## RuCl3* on mixed Ru/Si-terminated RuSi(110) (CsCl structure)
rev-vdW-DF2 results
shortest Ru-Si distance (adsorbate Ru, surface Si): 2.37 Å
nearest-neighbour distance from adsorbate Ru to surface Ru: 2.86 Å
shortest Cl-Ru distance (adsorbate Cl, surface Ru): 2.37 Å
longest intra-adsorbate Ru-Cl bond length: 2.37 Å